formula  symmetry  system  method  remark  result
ordered ZnTe0.5Se0.5  Pmc2_1, no. 26  -  WC  -  hole mass (harmonic mean over directions) 0.231 m_e
K2NaInP2  C2/c, no. 15  P(i)^×, 24-atom supercell  GGA-PBEsol  -  largest shift of a host atom 1.087 Å
GaAl7N7As  Pm, no. 6  In(Al) (site 1 of 7), sublattice concentration 1/14  r²SCAN  -  lattice constant a 5.230 Å; lattice constant b 3.240 Å; lattice constant c 11.30 Å; mean distance from the doped site to its 4 nearest neighbours 2.149 Å; change in volume per atom 2.587 %
Ni2B  Pnma  (001) surface, 9.3 Å film  optB86b-vdW  doubtful: it includes the strain energy of another functional's geometry  surface energy 2.5 J/m²